First-principles data

r²SCAN gives TiNbNi2Zn2 in P-3m1 (at 10 GPa) a ΔV/V_0 of -5.197 %. When unstrained ZnS (cubic, F-43m) is measured, the band gap is 3.68 eV (298 K). DD-PBE0 predicts that zinc blende ZnS in F-43m (+1% biaxial strain parallel to (110)) has a calculated energy band gap of 3.26 eV. vdW-DF-cx gives ordered Hg0.8Cd0.2Se0.2Te0.8 in R3m an average volume per atom of 33.8 Å^3/atom. PBEsol gives NaYSSe in R3m an electron effective mass of 0.51 m₀. HISS predicts that Cd2Hg5Te7 in R3m has a calculated lowest direct bandgap of 0.472 eV. PBEsol gives InGa2BP4 in Pm an average volume per atom of 19.0 Å^3/atom. HSE06 predicts that Na2S3 in Fdd2 has a calculated lowest direct bandgap of 2.986 eV. HSE12s gives the Mg-Sc-Au-Cu compound MgScAuCu in F-43m (in the unit cell of MgScIrCu) a DOS within ~0.2 eV of E_F of 0.450 states/eV per atom and a Fermi velocity averaged over the Fermi surface of 7.125 10⁵ m/s. PBEsol+SOC predicts that the Ta-Be-Co compound Ta2BeCo3 in R-3m has a DOS within ~0.2 eV of E_F of 0.962 states/eV per atom. mBEEF predicts that Si5C in I-4m2 has a calculated energy band gap of 0.00 eV. PBEsol predicts that Zn2ZrN2 (zinc zirconium nitride) in P-3m1 has a formation energy of -0.63 eV atom⁻¹. BLYP predicts that SrPd2As2 (strontium palladium arsenide) in I4/mmm has an average volume per atom of 22.2 Å^3/atom. HISS gives the Co-Al compound CoAl in P213 a calculated lowest direct bandgap of 0.743 eV. rVV10 gives VNICl3 in P-1 a calculated lowest direct bandgap of 0.993 eV. r²SCAN predicts that K3Ag2AuCl6 (potassium silver gold chloride) in C2/m has a formation energy of -1.32 eV atom⁻¹. r2SCAN+SOC gives the Y-La-Pd-Pt compound Y2La4Pd3Pt3 in I4/mmm a DOS within ~0.4 eV of E_F of 0.684 states/eV per atom. In the lab, MgSe (phase not stated) shows a cohesive energy of 662 kJ/mol, or 3.43 eV per atom (heats of formation). AFQMC predicts that NiAs-type MgSe has a cohesive energy of 3.590 eV atom⁻¹. optB86b-vdW predicts that Hf4Si2CN in P-3m1 has a DOS within ~0.2 eV of E_F of 0.342 states/eV per atom. r2SCAN+D4 predicts that ordered Cs0.25K0.25Rb0.5LiTe in I4mm has an average electronic part of the relative permittivity of 4.158, an isotropically averaged refractive index n(λ → ∞) of 2.039 and a birefringence (n_e − n_o) of -0.069. MS-PBEl predicts that ScNbSe4 (scandium niobium selenide) in C2/m has a hole effective mass (harmonic mean over directions) of 0.766 m₀. PET-MAD-S 1.6 (machine-learned potential) predicts that CaAl3Au4 in P4/mmm has an elastic constant C44 of 14.55 GPa, a VRH Poisson's ratio of 0.402, a longitudinal sound velocity v_l (polycrystalline) of 3.419 km s⁻¹, a transverse elastic wave velocity in the polycrystal of 1.386 km s⁻¹ and a Debye temperature from elastic constants of 178.8 K. r²SCAN gives RaAu2Br6 (radium gold bromide) in Immm an average volume per atom of 33.1 Å^3/atom. HSE06 predicts that Au4Ge4Bi3Sb in P3m1 has an average volume per atom of 23.1 Å^3/atom. r²SCAN predicts that CuAu2Zn in P4mm has a formation energy of -0.11 eV atom⁻¹.